Simulation summary

Sc3Ni3Zn(130) surface (space group Cmcm, no. 63), spin-restricted by DFT-r2SCAN → vacuum work function 3.75 eV